Simulation summary

With harmonic transition-state theory on RPBE//rev-vdW-DF2, we obtain for SiH2Cl2* scission to SiHCl2* + H* on Si-terminated CoSi2 (111) precovered by 4.0 C5H5 (Cp) nm⁻² (1.49 nm² surface supercell) (remark: the layer has a lower arrangement that the search missed; the layer rearranges into a higher form than its reference, and a lower one may exist) a log10 of the reaction probability per collision from the gas (300 °C, if the layer doesn't block it) of -22.4.